Calculated properties

Within r²SCAN+rVV10, CuCa [P6$_{3}$/mmc, hexagonal] is found to have a Ca 3d partial density of states at the Fermi level per eV per Ca atom of 0.43 and a Cu 3d partial density of states at the Fermi level per eV per Cu atom of 0.060.
ZnAg$_{2}$La [Fm$\bar{3}$m, cubic] was studied in r2SCAN meta-GGA, where its La 5d partial density of states at the Fermi level per eV per La atom equals 2.62, its La 4f partial density of states at the Fermi level per eV per La atom equals 0.15, its Ag 4d partial density of states at the Fermi level per eV per Ag atom equals 0.097 and its Zn 3d partial density of states at the Fermi level per eV per Zn atom equals 0.007.
ScHf3Ru4 [Pmmm] was studied in r2SCAN meta-GGA, where its Sc 3d partial density of states at the Fermi level per eV per Sc atom equals 0.13, its Hf 5d partial density of states at the Fermi level per eV per Hf atom equals 0.15 and its Ru 4d partial density of states at the Fermi level per eV per Ru atom equals 0.15.
Within r2SCAN meta-GGA, Ni$_{2}$NbB$_{2}$ [I4/mmm, tetragonal] is found to have a Nb 4d partial density of states at the Fermi level per eV per Nb atom of 0.68, a Ni 3d partial density of states at the Fermi level per eV per Ni atom of 0.52 and a B 2p partial density of states at the Fermi level per eV per B atom of 0.15.
Bi$_{2}$AgGeTe$_{4}$ [P2/m, monoclinic] was studied in r²SCAN+rVV10, where its Ag 4d partial density of states at the Fermi level per eV per Ag atom equals 0.016, its Bi 6s partial density of states at the Fermi level per eV per Bi atom equals 0.008, its Bi 6p partial density of states at the Fermi level per eV per Bi atom equals 0.99, its Ge 4s partial density of states at the Fermi level per eV per Ge atom equals 0.023, its Ge 4p partial density of states at the Fermi level per eV per Ge atom equals 1.04 and its Te 5s partial density of states at the Fermi level per eV per Te atom equals 0.061.
Within r2SCAN meta-GGA, VRh$_{2}$O$_{6}$ [P321, trigonal] is found to have a Rh 4d partial density of states at the Fermi level per eV per Rh atom of 0.83, a V 3d partial density of states at the Fermi level per eV per V atom of 0.30 and an O 2p partial density of states at the Fermi level per eV per O atom of 0.26.
ScCo5P3 [Pnma] was studied in r2SCAN meta-GGA, where its Sc 3d partial density of states at the Fermi level per eV per Sc atom equals 0.25, its Co 3d partial density of states at the Fermi level per eV per Co atom equals 0.36 and its P 3p partial density of states at the Fermi level per eV per P atom equals 0.090.
Ga$_{4}$Ir$_{5}$W [P4/mmm, tetragonal] was studied in r2SCAN meta-GGA, where its W 5d partial density of states at the Fermi level per eV per W atom equals 0.64, its Ir 5d partial density of states at the Fermi level per eV per Ir atom equals 0.37, its Ga 4s partial density of states at the Fermi level per eV per Ga atom equals 0.045 and its Ga 4p partial density of states at the Fermi level per eV per Ga atom equals 0.10.
Within r2SCAN meta-GGA, Pd$_{3}$MnTi$_{8}$ [P4/mmm, tetragonal] is found to have a Ti 3d partial density of states at the Fermi level per eV per Ti atom of 0.80, a Mn 3d partial density of states at the Fermi level per eV per Mn atom of 1.28 and a Pd 4d partial density of states at the Fermi level per eV per Pd atom of 0.20.
Ga$_{3}$Nb$_{4}$Ta$_{2}$C$_{3}$ [C2/c, monoclinic] was studied in r2SCAN meta-GGA, where its Ta 5d partial density of states at the Fermi level per eV per Ta atom equals 0.60, its Nb 4d partial density of states at the Fermi level per eV per Nb atom equals 0.75, its Ga 4s partial density of states at the Fermi level per eV per Ga atom equals 0.004, its Ga 4p partial density of states at the Fermi level per eV per Ga atom equals 0.14 and its C 2p partial density of states at the Fermi level per eV per C atom equals 0.065.
Within r2SCAN meta-GGA, InMnCrC [P$\bar{3}$m1, trigonal] is found to have a Cr 3d partial density of states at the Fermi level per eV per Cr atom of 0.21, a Mn 3d partial density of states at the Fermi level per eV per Mn atom of 0.71, an In 5s partial density of states at the Fermi level per eV per In atom of 0.021, an In 5p partial density of states at the Fermi level per eV per In atom of 0.14 and a C 2p partial density of states at the Fermi level per eV per C atom of 0.040.
Ga$_{2}$Zn$_{7}$Sc$_{3}$ [R$\bar{3}$m, rhombohedral] was studied in r2SCAN meta-GGA, where its Sc 3d partial density of states at the Fermi level per eV per Sc atom equals 1.55, its Zn 3d partial density of states at the Fermi level per eV per Zn atom equals 0.018, its Ga 4s partial density of states at the Fermi level per eV per Ga atom equals 0.072 and its Ga 4p partial density of states at the Fermi level per eV per Ga atom equals 0.40.